hydroxylated (0001) surface of α-Al₂O₃ at a bridging OH coverage of 15.3 nm⁻², band of the bend of OH bonded to two Al (the 2nd highest in wavenumber of 3 such; one mode per cell) at the reacting site before the step Ru(dmbd)(CO)3 → Ru(dmbd)(CO)2* + CO (dmbd = 2,3-dimethylbutadiene), computational cell 1.4 nm² in area
functional: DFT (PBEsol)
remark: such values missed their lab check in r2SCAN+rVV10; less sure, as it couples to atoms that were held
harmonic vibrational wavenumber ν̃: 783 cm⁻¹

ZnO (P63mc) with Mn on 2.78% of the Zn sites (1.2×10²¹ cm⁻³), periodic array of neutral dopants, at the undoped r2SCAN lattice, no spin-orbit coupling
functional: DFT (r2SCAN)
remark: not checked against measurements
Mn character at the bottom of the conduction band: 1.2 %
difference in conduction band edge energy between spin channels (minority minus majority): 0.038 eV

ZnO, Au replacing Zn (AuZn), q = -1, Au displaced from the lattice site after relaxation
functional: HSE06 (partly with r²SCAN force constants) + T-matrix
remark: not checked against measurements; the defect's scattering is probably a little low; a charged defect's resonance can depend on the cell's size
lowest frequency of resonant phonon scattering, identified from phase shifts, sharp or broad: 1.7 THz

aqueous-phase complexation reaction RuO(OH)₄ + C₄H₆O₆ ⇌ RuO₂(C₄H₄O₆)(H₂O) + 2 H₂O, ligand, in any protonation state: L-tartrate
functional: r²SCAN-D4/SMD//B3LYP-D4 with 12 explicit outer waters
remark: not checked against measurements, and ωB97M-V/SMD's mean absolute error on binding constants is 2.5 log units; a structure keeps a stray imaginary mode
log K at 25 °C: 4.3